Co(CO)3(NO)/Ir(111), clean surface (undissociated, 0.98 molecules/nm²) was studied in r2SCAN+rVV10 (remark: at best metastable, as a reacted form is lower in r2SCAN+rVV10), where its shortest adsorbate–surface C–Ir distance equals 1.91 Å, its largest change in Co-C bond length on adsorption equals 0.265 Å, its largest change in C-O bond length on adsorption equals 0.026 Å and its largest change in Co-N bond length on adsorption equals -0.022 Å.

Within rev-vdW-DF2, CH3CCHCCH2 adsorbed on the Al/Ir-terminated IrAl(110) surface is found to have a shortest C-Ir distance (adsorbate C, surface Ir) of 2.06 Å, a shortest C-Al distance (adsorbate C, surface Al) of 2.26 Å and a d_max(C-C) within the adsorbate of 1.51 Å.